Calculated properties

With DFT-PBEsol, we obtain for grain boundary diffusion of Ag along the Σ5 (210)[001] symmetric tilt grain boundary in fcc Ir (remark: the same calculation in r2SCAN missed its lab check) a segregation energy relative to the most stable site in bulk Ir (negative = favourable) of -0.98 eV.